Relaxed structures from a DFT study of CH2CCH2 adsorbed on Ni-terminated δ-Ni2Si(100) (axes b < a < c) precovered with 7.6 Si per nm²

They can include metastable forms and reference structures, such as a clean host or a free molecule. Learned potentials proposed many of the starting structures, and made any amorphous part.

A slab (C3H4Ni48Si32), relaxed in rev-vdW-DF2 with the first 32 atoms held:
87
Lattice="10.2355 0 0 -0.551 10.2207 0 0 0 25" pbc="T T F"
Ni 0.311 1.679 6
Ni 7.85 4.234 6
Ni 5.154 6.789 6
Ni 2.457 9.344 6
Ni 4.737 0.949 6.646
Ni 2.041 3.504 6.646
Ni 9.58 6.059 6.646
Ni 6.883 8.614 6.646
Si 9.008 0.055 6.872
Si 6.311 2.61 6.872
Si 3.615 5.165 6.872
Si 0.918 7.72 6.872
Si 2.542 1.332 7.232
Si -0.155 3.887 7.232
Si 7.384 6.443 7.232
Si 4.687 8.998 7.232
Ni 8.507 2.226 7.459
Ni 5.81 4.782 7.459
Ni 3.114 7.337 7.459
Ni 0.417 9.892 7.459
Ni 6.777 0.401 8.104
Ni 4.081 2.956 8.104
Ni 1.384 5.511 8.104
Ni 8.923 8.067 8.104
Ni 0.762 2.154 8.508
Ni 8.3 4.709 8.508
Ni 5.604 7.264 8.508
Ni 2.907 9.819 8.508
Ni 9.268 0.329 9.154
Ni 6.571 2.884 9.154
Ni 3.874 5.439 9.154
Ni 1.178 7.994 9.154
Si 5.018 1.233 9.337
Si 2.312 3.792 9.309
Si 9.856 6.354 9.345
Si 7.154 8.913 9.346
Si 8.769 2.49 9.707
Si 6.055 5.049 9.725
Si 3.352 7.595 9.737
Si 0.671 10.148 9.719
Ni 2.812 1.596 9.887
Ni 0.104 4.163 9.902
Ni 7.641 6.739 9.895
Ni 4.939 9.263 9.922
Ni 7.288 0.921 10.678
Ni 4.55 3.468 10.666
Ni 1.854 6.02 10.686
Ni 9.419 8.595 10.715
Ni 7.769 4.129 11.023
Ni 0.216 1.559 11.055
Ni 5.081 6.715 11.067
Ni 2.356 9.246 11.097
Ni 1.996 3.413 11.525
Ni 4.705 0.851 11.575
Ni 9.475 5.993 11.566
Ni 6.806 8.636 11.593
Si 2.461 1.245 12.109
Si 6.224 2.516 12.097
Si -0.173 3.833 12.149
Si 7.293 6.404 12.11
Si 3.502 5.012 12.211
Si 0.766 7.59 12.239
Si 4.614 8.914 12.193
Si 8.396 10.206 12.212
Ni 8.52 2.258 12.635
Ni 5.799 4.727 12.579
Ni 3.057 7.273 12.605
Ni 0.403 9.856 12.683
Ni 6.77 0.374 13.12
Ni 3.963 2.73 13.081
Ni 1.24 5.359 13.085
Ni 8.684 7.958 13.137
Si 7.887 4.325 13.482
Si 0.322 1.663 13.559
Si 5.02 6.623 13.551
Si 2.374 9.194 13.626
Si 1.987 3.413 14.034
Si 4.481 0.756 14.06
Si 9.519 6.043 14.086
Si 6.646 8.315 14.075
C 6.042 0.311 15.046
C 7.036 1.298 15.044
H 6.761 2.349 14.951
H 8.002 1.107 15.523
C 5.847 9.18 15.624
H 4.973 8.585 15.924
H 6.53 9.272 16.48

A slab (C3H4Ni48Si32), relaxed in rev-vdW-DF2 with the first 32 atoms held:
87
Lattice="10.2355 0 0 -0.551 10.2207 0 0 0 25" pbc="T T F"
Ni 0.311 1.679 6
Ni 7.85 4.234 6
Ni 5.154 6.789 6
Ni 2.457 9.344 6
Ni 4.737 0.949 6.646
Ni 2.041 3.504 6.646
Ni 9.58 6.059 6.646
Ni 6.883 8.614 6.646
Si 9.008 0.055 6.872
Si 6.311 2.61 6.872
Si 3.615 5.165 6.872
Si 0.918 7.72 6.872
Si 2.542 1.332 7.232
Si -0.155 3.887 7.232
Si 7.384 6.443 7.232
Si 4.687 8.998 7.232
Ni 8.507 2.226 7.459
Ni 5.81 4.782 7.459
Ni 3.114 7.337 7.459
Ni 0.417 9.892 7.459
Ni 6.777 0.401 8.104
Ni 4.081 2.956 8.104
Ni 1.384 5.511 8.104
Ni 8.923 8.067 8.104
Ni 0.762 2.154 8.508
Ni 8.3 4.709 8.508
Ni 5.604 7.264 8.508
Ni 2.907 9.819 8.508
Ni 9.268 0.329 9.154
Ni 6.571 2.884 9.154
Ni 3.874 5.439 9.154
Ni 1.178 7.994 9.154
Si 5.012 1.235 9.299
Si 2.312 3.786 9.289
Si 7.157 8.897 9.31
Si 9.848 6.347 9.353
Si 8.742 2.508 9.71
Si 6.067 5.045 9.714
Si 3.378 7.596 9.726
Si 0.654 10.155 9.74
Ni 2.806 1.6 9.877
Ni 0.096 4.166 9.894
Ni 7.638 6.703 9.927
Ni 4.964 9.274 9.891
Ni 1.885 5.993 10.635
Ni 7.285 0.949 10.728
Ni 4.611 3.485 10.72
Ni 9.354 8.576 10.674
Ni 0.182 1.612 11.043
Ni 2.397 9.27 11.026
Ni 7.746 4.145 11.12
Ni 5.075 6.677 11.091
Ni 4.685 0.895 11.511
Ni 2.027 3.401 11.491
Ni 9.49 6.015 11.628
Ni 6.846 8.574 11.55
Si 0.838 7.624 11.986
Si 2.488 1.244 12.124
Si -0.183 3.782 12.108
Si 4.587 8.931 12.114
Si 8.866 0.009 12.237
Si 6.218 2.527 12.225
Si 3.54 5.025 12.199
Si 7.296 6.41 12.192
Ni 0.377 9.877 12.484
Ni 3.059 7.32 12.597
Ni 8.488 2.251 12.734
Ni 5.797 4.774 12.745
Ni 1.322 5.285 12.981
Ni 6.494 0.315 13.135
Ni 3.97 2.711 13.124
Ni 8.773 8.05 13.207
Si 0.303 1.614 13.553
Si 5.025 6.731 13.624
Si 7.845 4.266 13.669
Si 6.613 8.567 13.925
Si 2.011 8.974 13.855
Si 4.336 0.59 13.959
Si 1.979 3.368 14.019
Si 9.715 5.873 14.033
C -0.398 7.545 14.908
C 8.596 8.147 15.309
C 0.926 8.187 15.311
H 7.841 7.473 15.739
H 1.571 7.434 15.794
H 8.636 9.125 15.804
H 0.734 8.992 16.042

A slab (C3H4Ni48Si32), relaxed in rev-vdW-DF2 with the first 32 atoms held:
87
Lattice="10.2355 0 0 -0.551 10.2207 0 0 0 25" pbc="T T F"
Ni 0.311 1.679 6
Ni 7.85 4.234 6
Ni 5.154 6.789 6
Ni 2.457 9.344 6
Ni 4.737 0.949 6.646
Ni 2.041 3.504 6.646
Ni 9.58 6.059 6.646
Ni 6.883 8.614 6.646
Si 9.008 0.055 6.872
Si 6.311 2.61 6.872
Si 3.615 5.165 6.872
Si 0.918 7.72 6.872
Si 2.542 1.332 7.232
Si -0.155 3.887 7.232
Si 7.384 6.443 7.232
Si 4.687 8.998 7.232
Ni 8.507 2.226 7.459
Ni 5.81 4.782 7.459
Ni 3.114 7.337 7.459
Ni 0.417 9.892 7.459
Ni 6.777 0.401 8.104
Ni 4.081 2.956 8.104
Ni 1.384 5.511 8.104
Ni 8.923 8.067 8.104
Ni 0.762 2.154 8.508
Ni 8.3 4.709 8.508
Ni 5.604 7.264 8.508
Ni 2.907 9.819 8.508
Ni 9.268 0.329 9.154
Ni 6.571 2.884 9.154
Ni 3.874 5.439 9.154
Ni 1.178 7.994 9.154
Si 5 1.23 9.299
Si 2.308 3.782 9.299
Si 9.838 6.348 9.298
Si 7.158 8.888 9.298
Si 8.761 2.494 9.731
Si 6.064 5.05 9.722
Si 3.367 7.605 9.731
Si 0.665 10.153 9.734
Ni 2.792 1.597 9.911
Ni 0.106 4.161 9.893
Ni 7.633 6.705 9.933
Ni 4.947 9.273 9.893
Ni 7.307 0.873 10.654
Ni 4.556 3.458 10.65
Ni 1.826 6.066 10.654
Ni 9.426 8.597 10.686
Ni 0.252 1.622 11.046
Ni 2.403 9.282 11.046
Ni 7.771 4.17 11.085
Ni 5.094 6.707 11.085
Ni 4.676 0.934 11.538
Ni 2.029 3.442 11.538
Ni 9.548 6.041 11.516
Ni 6.867 8.582 11.516
Si 6.277 2.497 11.992
Si 3.503 5.125 11.992
Si -0.185 3.862 12.138
Si 4.664 8.966 12.138
Si 2.534 1.324 12.207
Si 7.337 6.393 12.229
Si 0.835 7.637 12.239
Si 8.379 10.188 12.239
Ni 8.505 2.247 12.594
Ni 5.774 4.743 12.571
Ni 3.134 7.336 12.594
Ni 0.423 9.898 12.618
Ni 6.657 0.269 13.066
Ni 1.259 5.384 13.066
Ni 8.802 7.939 13.081
Ni 4.134 3.013 13.315
Si 0.272 1.648 13.552
Si 2.429 9.303 13.552
Si 7.787 4.13 13.729
Si 5.053 6.72 13.729
Si 4.637 0.822 13.986
Si 1.919 3.396 13.986
Si 9.439 5.93 13.99
Si 6.761 8.467 13.99
C 5.232 4.171 14.505
C 6.489 3.676 15.136
C 4.67 5.4 15.136
H 6.561 2.582 15.206
H 3.574 5.412 15.207
H 6.729 4.144 16.105
H 5.126 5.664 16.105

A slab (C3H4Ni48Si32), relaxed in rev-vdW-DF2 with the first 32 atoms held:
87
Lattice="10.2355 0 0 -0.551 10.2207 0 0 0 25" pbc="T T F"
Ni 0.311 1.679 6
Ni 7.85 4.234 6
Ni 5.154 6.789 6
Ni 2.457 9.344 6
Ni 4.737 0.949 6.646
Ni 2.041 3.504 6.646
Ni 9.58 6.059 6.646
Ni 6.883 8.614 6.646
Si 9.008 0.055 6.872
Si 6.311 2.61 6.872
Si 3.615 5.165 6.872
Si 0.918 7.72 6.872
Si 2.542 1.332 7.232
Si -0.155 3.887 7.232
Si 7.384 6.443 7.232
Si 4.687 8.998 7.232
Ni 8.507 2.226 7.459
Ni 5.81 4.782 7.459
Ni 3.114 7.337 7.459
Ni 0.417 9.892 7.459
Ni 6.777 0.401 8.104
Ni 4.081 2.956 8.104
Ni 1.384 5.511 8.104
Ni 8.923 8.067 8.104
Ni 0.762 2.154 8.508
Ni 8.3 4.709 8.508
Ni 5.604 7.264 8.508
Ni 2.907 9.819 8.508
Ni 9.268 0.329 9.154
Ni 6.571 2.884 9.154
Ni 3.874 5.439 9.154
Ni 1.178 7.994 9.154
Si 2.319 3.783 9.309
Si 9.851 6.344 9.318
Si 7.144 8.902 9.305
Si 5.014 1.241 9.376
Si 8.756 2.499 9.714
Si 6.055 5.047 9.719
Si 3.366 7.603 9.726
Si 0.67 10.149 9.747
Ni 2.809 1.594 9.928
Ni 0.111 4.158 9.897
Ni 7.633 6.709 9.895
Ni 4.93 9.274 9.936
Ni 9.393 8.548 10.637
Ni 7.258 0.945 10.654
Ni 4.595 3.479 10.694
Ni 1.886 6.032 10.688
Ni 0.239 1.63 11.023
Ni 7.748 4.139 11.055
Ni 5.055 6.69 11.066
Ni 2.413 9.27 11.073
Ni 2.021 3.454 11.524
Ni 9.498 5.959 11.537
Ni 6.812 8.551 11.514
Ni 4.676 0.886 11.625
Si 0.785 7.567 12.144
Si 8.352 10.178 12.116
Si 2.495 1.294 12.198
Si 6.24 2.533 12.193
Si -0.176 3.818 12.153
Si 3.532 5.067 12.21
Si 7.316 6.397 12.154
Si 4.645 8.952 12.217
Ni 0.363 9.867 12.466
Ni 8.506 2.22 12.625
Ni 3.101 7.319 12.632
Ni 5.805 4.774 12.673
Ni 6.721 0.288 13.033
Ni 8.783 7.92 13.05
Ni 3.97 2.844 13.104
Ni 1.261 5.341 13.092
Si 0.279 1.604 13.535
Si 7.862 4.234 13.55
Si 5.118 6.768 13.595
Si 2.12 9.066 13.578
Si 1.946 3.348 14.026
Si 9.508 5.982 14.044
Si 6.802 8.535 14.008
Si 5.024 1.183 14.128
C 2.415 9.869 15.263
C 4.339 0.121 15.594
H 4.505 9.508 15.685
H 0.343 9.743 15.784
C 1.35 10.062 16.065
H 4.355 0.706 16.529
H 2.017 0.314 17.046

A slab (Ni48Si32), relaxed in rev-vdW-DF2 with the first 32 atoms held:
80
Lattice="10.2355 0 0 -0.551 10.2207 0 0 0 25" pbc="T T F"
Ni 0.311 1.679 6
Ni 7.85 4.234 6
Ni 5.154 6.789 6
Ni 2.457 9.344 6
Ni 4.737 0.949 6.646
Ni 2.041 3.504 6.646
Ni 9.58 6.059 6.646
Ni 6.883 8.614 6.646
Si 9.008 0.055 6.872
Si 6.311 2.61 6.872
Si 3.615 5.165 6.872
Si 0.918 7.72 6.872
Si 2.542 1.332 7.232
Si -0.155 3.887 7.232
Si 7.384 6.443 7.232
Si 4.687 8.998 7.232
Ni 8.507 2.226 7.459
Ni 5.81 4.782 7.459
Ni 3.114 7.337 7.459
Ni 0.417 9.892 7.459
Ni 6.777 0.401 8.104
Ni 4.081 2.956 8.104
Ni 1.384 5.511 8.104
Ni 8.923 8.067 8.104
Ni 0.762 2.154 8.508
Ni 8.3 4.709 8.508
Ni 5.604 7.264 8.508
Ni 2.907 9.819 8.508
Ni 9.268 0.329 9.154
Ni 6.571 2.884 9.154
Ni 3.874 5.439 9.154
Ni 1.178 7.994 9.154
Si 5.012 1.239 9.316
Si 2.315 3.794 9.314
Si 9.854 6.349 9.316
Si 7.158 8.905 9.316
Si 8.753 2.486 9.73
Si 6.056 5.042 9.731
Si 3.36 7.597 9.731
Si 0.664 10.152 9.73
Ni 2.799 1.603 9.895
Ni 0.101 4.158 9.895
Ni 7.641 6.714 9.895
Ni 4.945 9.269 9.895
Ni 7.269 0.922 10.694
Ni 4.573 3.475 10.695
Ni 1.876 6.032 10.693
Ni 9.416 8.587 10.695
Ni 0.221 1.583 11.061
Ni 7.759 4.138 11.061
Ni 5.064 6.697 11.062
Ni 2.369 9.249 11.062
Ni 4.677 0.887 11.526
Ni 1.982 3.443 11.524
Ni 9.521 5.996 11.525
Ni 6.825 8.552 11.526
Si 2.485 1.275 12.148
Si 10.026 3.829 12.149
Si 7.33 6.383 12.148
Si 4.633 8.942 12.149
Si 6.204 2.497 12.239
Si 3.507 5.053 12.236
Si 0.812 7.607 12.236
Si 8.352 10.163 12.234
Ni 8.486 2.204 12.632
Ni 5.788 4.761 12.633
Ni 3.094 7.316 12.638
Ni 0.398 9.87 12.634
Ni 6.634 0.249 13.081
Ni 3.933 2.802 13.081
Ni 1.238 5.358 13.081
Ni 8.777 7.912 13.08
Si 0.273 1.638 13.561
Si 7.813 4.195 13.559
Si 5.118 6.751 13.56
Si 2.421 9.307 13.56
Si 4.636 0.838 14.033
Si 1.934 3.394 14.033
Si 9.474 5.949 14.036
Si 6.779 8.505 14.033
